Simulation summary

Formula & Symmetry & System & Method & Remark & Result \\
\hline
an interstitial O2 molecule in amorphous InGaZnO4 (cooled at 3 K/ps) & - & charge -1, as a superoxide ion, with O bonded to In at 2.25 Å, In at 2.38 Å, and O bonded to Zn at 2.48 Å, In at 2.50 Å & DFT (r2SCAN) & a learned potential made the glass & internuclear separation of the bonded O–O pair 1.316 Å; highest harmonic LVM wavenumber of the defect in a rigid host 1176 1/cm; average Bader charge of those O atoms -0.39 e \\
dissociation of adsorbed CHOH into adsorbed COH and H on Mo(321) & - & - & rev-vdW-DF2 & this method missed its lab check & transition-state energy relative to the adsorbed reactant 0.34 eV \\
Sn + Lu system (two neutral atoms in free space) & - & most stable electronic state found, E = 0 for the dissociated atoms & scalar-relativistic LDA & not checked against measurements & E$_{int}$ at R = 0.9 Å 416.8 eV; E$_{int}$ at R = 1 Å 262.6 eV; E$_{int}$ at R = 1.1 Å 170.3 eV; E$_{int}$ at R = 1.2 Å 112.2 eV; E$_{int}$ at R = 1.3 Å 73.88 eV; E$_{int}$ at R = 1.4 Å 48.56 eV \\
an isolated pair of neutral Al and In atoms & - & lowest electronic state found, the interaction energy over the bare nuclei's repulsion & scalar-relativistic r2SCAN & not checked against measurements & ratio of the interatomic potential to the unscreened nuclear Coulomb repulsion at 0.5 Å 0.0655; ratio of the interatomic potential to the unscreened nuclear Coulomb repulsion at 0.6 Å 0.0453; ratio of the interatomic potential to the unscreened nuclear Coulomb repulsion at 0.7 Å 0.0328; ratio of the interatomic potential to the unscreened nuclear Coulomb repulsion at 0.8 Å 0.0239; ratio of the interatomic potential to the unscreened nuclear Coulomb repulsion at 0.9 Å 0.0167; ratio of the interatomic potential to the unscreened nuclear Coulomb repulsion at 1 Å 0.0116 \\
LuPdIn & P$\bar{6}$2m, hexagonal & - & RPBE & not checked against measurements & areal ballistic conductance for transport normal to the (0001) plane 0.599 ×10¹⁵ S/m²; areal ballistic conductance for transport normal to the (10$\bar{1}$0) plane 0.355 ×10¹⁵ S/m²; areal ballistic conductance for transport normal to the (11$\bar{2}$0) plane 0.366 ×10¹⁵ S/m²; areal ballistic conductance for transport normal to the (10$\bar{1}$1) plane 0.594 ×10¹⁵ S/m²; average Sharvin conductance per unit area over all plane orientations 0.486 ×10¹⁵ S/m² \\
amorphous In-Ga-Zn oxide (In:Ga:Zn = 5:1:3) & - & O atom (of a hydroxyl; neighbours Zn at 2.03 Å (which has 4 O), Zn at 2.08 Å (4 O), In at 2.28 Å (6 O); H at 0.996 Å; 1.0 Å from the defect) at interstitial H (charge +1; as a hydroxyl; nearest metals Zn at 2.3 Å, Zn at 2.6 Å, In at 2.6 Å, In at 2.6 Å and Ga at 2.8 Å) & HSE06 ΔSCF on r2SCAN geometries & a learned potential made the glass; without the cell's charged background, about 0.2 eV higher per unit of positive charge & O 1s core-level binding energy shift relative to the O average in the defect-free film 1.39 eV \\
gas-phase reaction AlEtCl2 → AlHCl2 + C2H4 & - & - & r2SCAN-D4//PBE0-D3(BJ) & the same calculation in ωB97M-V missed its lab check & Δ‡H at 298 K (one step) 137.6 kJ/mol \\
reaction CO* → C* + O* on Rh(111) precovered with 4.0 CHC per nm² & - & slab area 1.01 × 10⁻¹⁴ cm² per cell & RPBE//rev-vdW-DF2 & the barrier may be too high, as the path starts above the reactants' lowest state; the surface itself rearranges; the layer rearranges into a higher form than its reference, and a lower one may exist & E$_{TS}$ relative to the gas-phase reactant 2.07 eV; ΔE$_{a}$,app (covered − clean), with gas-phase reference states 0.62 eV \\
wurtzite-type AlN with calcium substituted on 8.33% and silicon on 8.33% of the cation sites & - & (0001) film, in-plane biaxial strain +1%, a single quasi-random Al$_{40}$Ca$_{4}$Si$_{4}$N$_{48}$ configuration, best (lowest) unconstrained path found for reversing P in 48 f.u. & DFT-PBEsol & not checked against measurements & switching barrier E$_{b}$ 73.5 meV per formula unit \\
m-hafnia & - & complex formed by a substitutional titanium impurity at the hafnium site and a hydrogen interstitial, net charge +1 e & DFT (r2SCAN) & such values missed their lab check & ΔE$_{B}$(O 1s) w.r.t. perfect bulk (initial-state approx., 1 atom, 1.2 Å from defect center) 1.68 eV; initial-state O 1s BE shift vs. pristine bulk (one atom at 1.9 Å from the defect center, lower-valued of 2 distinct environments there) 0.13 eV; O 1s BE shift vs. defect-free bulk in the initial-state approximation (single atom 1.9 Å from the defect centre, higher-valued of 2 environments at this distance) 0.23 eV; ΔE$_{B}$(O 1s) w.r.t. perfect bulk (initial-state approx., 1 atom, 2.2 Å from defect center) 0.33 eV; ΔE$_{B}$(O 1s) w.r.t. perfect bulk (initial-state approx., 1 atom, 2.5 Å from defect center) 0.77 eV; ΔE$_{B}$(O 1s) w.r.t. perfect bulk (initial-state approx., 1 atom, 2.8 Å from defect center) 0.48 eV \\
non-crystalline In-Ga oxide of metal composition In:Ga = 2:1 & - & In atom (neighbours O at 2.13, 2.14, 2.16, 2.19 and 2.23 Å; nearest metal Ga at 3.02 Å; 4.88 Å from the defect) at an O vacancy holding one H (charge 0; as H on metal; the missing O was bonded to 2 In and 2 Ga; nearest metals Ga at 1.9 Å, Ga at 2.1 Å, In at 2.2 Å, In at 2.6 Å and Ga at 3.4 Å) & DFT (r2SCAN) & a learned potential made the glass; it may ionize in a larger cell; this form is never the stable one in HSE06 & local s spin magnetization inside the PAW sphere 0.006 electrons; p component of the local spin magnetization in the PAW sphere 0.002 electrons; d component of the site-projected spin magnetisation (PAW sphere) 0.001 electrons \\
1T-hafnium disulfide & - & substitutional tin impurity at the hafnium site & r2SCAN+rVV10 & - & number of singly occupied orbitals in the 0 charge state 0.0; number of singly occupied orbitals in the -1 charge state 1; number of singly occupied orbitals in the -2 charge state 0.0; on-site magnetic moment of Sn in the -1 charge state, integrated over the PAW sphere 0.19 μB \\
amorphous SiO$_{2}$ with an OH density of 4.1 per nm², holding the product of O-H* + MoOCl$_{4}$ → O-MoOCl$_{3}$* + HCl & - & reaction MoOCl3* + H2 → MoHOCl2* + HCl, 1.45 nm² surface unit cell, gas-phase pressure of 10 Pa & transition-state theory on rev-vdW-DF2//r2SCAN+rVV10 & not checked against measurements; one patch of a glass that a learned potential made; the slab has a lower form & log₁₀ of the net reaction rate per surface site (s⁻¹) at 150 °C, side reactions ignored -13.0; log₁₀ of the net reaction rate per surface site (s⁻¹) at 250 °C, side reactions ignored -10.0; log₁₀ of the net reaction rate per surface site (s⁻¹) at 350 °C, side reactions ignored -8.0; log₁₀ of the net reaction rate per surface site (s⁻¹) at 450 °C, side reactions ignored -6.5 \\
amorphous In-Ga-Zn-O (In:Ga:Zn = 4:1:1) & - & Zn atom (bonded to 5 O; to 4 O without the defect; 2.74 Å from the defect) at interstitial H (charge -1; as a hydroxyl; nearest metals Zn at 2.3 Å, Ga at 2.5 Å, In at 2.5 Å, Zn at 2.7 Å and Ga at 2.8 Å) & HSE06 on r2SCAN geometries & such values missed their lab check; a learned potential made the glass; it may ionize in a larger cell; metals trap two of the electrons, and in HSE06 such forms are almost never as stable as charge +1 & ⁶⁷Zn C_Q -25.6 MHz \\
amorphous In-Ga-Zn-O (In:Ga:Zn = 5:1:6) & - & O atom (bonded to 1 In, 1 Ga and 1 Zn; to 2 In, 1 Ga and 1 Zn without the defect; 2.53 Å from the defect) at an O vacancy (charge 0; the missing O was bonded to 2 In and 1 Ga; nearest metals Ga at 1.5 Å, In at 1.8 Å, Zn at 3.2 Å, In at 3.3 Å and Zn at 3.4 Å) & DFT (r2SCAN) & not checked against measurements; a learned potential made the glass; includes a lasting rearrangement of the glass; with the core hole its sign may differ & O 1s binding energy shift in the initial-state approximation, relative to the O mean in the pristine film 0.40 eV; initial-state O 1s core-level binding energy shift relative to the same atom in the defect-free structure -0.61 eV \\
the aqueous cleavage of the Ge-Ge bond of Ge(GeH3)3-GeH3 (a cluster model of germanium) by HF2⁻ & - & 3 further explicit waters, etchant at 1 mol/L, direct path with no adduct & ωB97M-V/SMD//B3LYP-D4 & this method missed its lab check; no saddle was found, so a constrained structure stands in for it & ΔG‡ of the first step (concerted Ge–F formation and Ge–Ge cleavage) measured from the separated reactants at 25 °C 163.7 kJ/mol \\
non-crystalline Ga-Zn oxide of metal composition Ga:Zn = 5:1 & - & Ga atom (bonded to 4 O; 3.34 Å from the defect) at an O vacancy (charge +2; the missing O was bonded to 2 Ga and 2 Zn; nearest metals Ga at 2.2 Å, Ga at 2.4 Å, Zn at 2.5 Å, Zn at 2.7 Å and Ga at 3.0 Å) & DFT (r2SCAN) & such values missed their lab check; a learned potential made the glass; includes a lasting rearrangement of the glass & NQCC C_Q for Ga-71 15.2 MHz; asymmetry η$_{Q}$ of the quadrupole coupling tensor 0.66 \\
the reaction Me-amd* → CH3NC(CH3)NCH2* + H* on Ru(10-11) & - & Me-amd: N,N'-dimethylacetamidinate & harmonic transition-state theory on RPBE//rev-vdW-DF2 & - & 200 °C forward rate constant, log10(k/s⁻¹) 5.7; 300 °C forward rate constant, log10(k/s⁻¹) 6.9; 400 °C forward rate constant, log10(k/s⁻¹) 7.8; log₁₀(k_−1/s⁻¹), reverse step, per site with θ = 1 for each reacting adsorbate, T = 300 °C 1.3 \\
hydroxylated monoclinic ZrO2(-111), with 4.5 bridging OH per nm², carrying the product of Mo(CO)6 → Mo(CO)5* + CO & - & reaction Mo(CO)5* + H2 → Mo(CO)4(H2)* + CO, 1.33 nm² surface unit cell, gas-phase pressure of 10 Pa & transition-state theory on rev-vdW-DF2//r2SCAN+rVV10 & not checked against measurements; the ligand could probably leave far faster unaided & log₁₀ of the net reaction rate per surface site (s⁻¹) at 150 °C, side reactions ignored -8.3; log₁₀ of the net reaction rate per surface site (s⁻¹) at 250 °C, side reactions ignored -5.9; log₁₀ of the net reaction rate per surface site (s⁻¹) at 350 °C, side reactions ignored -4.2; log₁₀ of the net reaction rate per surface site (s⁻¹) at 450 °C, side reactions ignored -3.0 \\
amorphous Si3N4 with 4.3 NH2 and 4.3 NH per nm² versus amorphous SiO2 with 4.1 OH per nm² & - & initial uptake of tricarbonyl(trimethylenemethane)ruthenium after the inhibitor butanal (100 Pa; a layer with a one-molecule gap in each cell wherever it stays), precursor at 10 Pa & transition-state theory on r2SCAN+rVV10 (no better than guessing on published processes) & this method missed its lab check on sticking probabilities; first steps on ideal surfaces, not a film's selectivity; one patch of a glass that a learned potential made; the limits are for a further step that takes 1 s or no time; the reference surface relaxed to a lower form; the slab has a lower form; this approach missed its lab check on selectivity & lower bound on log10 of the Si$_{3}$N$_{4}$:SiO$_{2}$ uptake-rate ratio at 150 °C -6.2; lower bound on log10 of the Si$_{3}$N$_{4}$:SiO$_{2}$ uptake-rate ratio at 250 °C -6.6; lower bound on log10 of the Si$_{3}$N$_{4}$:SiO$_{2}$ uptake-rate ratio at 350 °C -5.3; upper limit of lg(R_Si$_{3}$N$_{4}$/R_SiO$_{2}$) at T = 150 °C -2.2; upper limit of lg(R_Si$_{3}$N$_{4}$/R_SiO$_{2}$) at T = 250 °C 0.0; upper limit of lg(R_Si$_{3}$N$_{4}$/R_SiO$_{2}$) at T = 350 °C 2.2 \\
wurtzite BeO alloyed with Mg at 25% of the cation sites & - & relaxed lattice parameters and positions (zero stress), one Be$_{36}$Mg$_{12}$O$_{48}$ SQS, no configurational averaging & hybrid DFT (HSE06) & not checked against measurements & c-axis longitudinal acoustic velocity with piezoelectric stiffening 10.47 km/s \\
In$_{2}$O$_{3}$ (amorphous) & - & O atom (bonded to 3 In; 2.04 Å from the defect) at interstitial H (charge -1; as a hydroxyl; nearest metals In at 2.7 Å, In at 2.7 Å, In at 2.8 Å, In at 3.0 Å and In at 3.1 Å) & DFT (r2SCAN) & such values missed their lab check; a learned potential made the glass; it may ionize in a larger cell; metals trap two of the electrons, and in HSE06 such forms are almost never as stable as charge +1 & ¹⁷O NMR quadrupolar coupling parameter C_Q 4.00 MHz; asymmetry η$_{Q}$ of the quadrupole coupling tensor 0.21 \\
polar tetragonal (P4mm) BaTiO$_{3}$(001) slab between the (001) faces of two short-circuited silver electrodes & - & 17 cation planes thick, ending in TiO2, fcc Ag strained to fit the film, abrupt single-domain model, planes counted from the interface that the polarization points away from & r2SCAN+rVV10 & not checked against measurements & mean QTAIM charge of the cations in cation plane 13 2.26 e; mean QTAIM charge of the cations in cation plane 14 1.56 e; mean QTAIM charge of the cations in cation plane 15 2.27 e; mean QTAIM charge of the cations in cation plane 16 1.56 e; mean QTAIM charge of the cations in cation plane 17 2.21 e \\
wurtzite Al0.83Sc0.17N with Lu on 8.33% of the cation sites & - & stress-free, one quasi-random Al36Sc8Lu4N48 cell & hybrid DFT (HSE06) & the same calculation in r2SCAN+rVV10 missed its lab check & electromechanical coupling factor kt² 15.7 % \\